Computed values

| crystal | system | method | remark | Zr-91 spin-dipolar hyperfine constant A_dip (A∥ = A_iso + 2A_dip) [MHz] |
|---|---|---|---|---|
| m-ZrO2 | Sr substituting for Zr next to Cl substituting for O (SrZr–ClO), charge -2, spin 1/2, on the O site with 3 Zr at a mean 2.09 Å, about C1 symmetry, nucleus: Zr with 7 O at 2.05 to 2.27 Å, 5.57 Å from the atom with the most spin | DD-PBE0 on HSE06 geometries | hardly checked against measurements for such a metal; the orbital term is left out, and may be large; the isotropic part lacks core polarization | 0.31 |